DFT results

1. hexagonal HfRhSn in P-62c, no. 190, neutral Rh vacancy (V_Rh) (9-fold site), cell size N_atoms = 36: DFT-r2SCAN mean density of states in a window of roughly ±0.4 eV centred on EF 0.361 states/eV per atom
2. orthorhombic NbRu4CuAl4 in Amm2, no. 38, neutral Al-on-Ru antisite defect (Al_Ru) (next to 4 Al, 4 Nb and 6 Ru), cell size N_atoms = 40: DFT-PBEsol mean density of states in a window of roughly ±0.4 eV centred on EF 0.372 states/eV per atom
3. cubic PdAl2 in Fm-3m, no. 225: DFT-HSE06 (remark: doubtful) mean density of states in a window of roughly ±0.4 eV centred on EF 0.284 states/eV per atom
4. trigonal TaNb3W2C3 in P3m1, no. 156, neutral W-on-Nb antisite defect (W_Nb) (site 3 of 3), cell size N_atoms = 36: BLYP mean density of states in a window of roughly ±0.4 eV centred on EF 0.399 states/eV per atom